First-principles data

With DFT (PBEsol), we obtain for PtZr$_5$ (Cmmm, #65) a mean density of states in a window of roughly ±0.4 eV centred on E$_F$ of 1.129 states/eV per atom.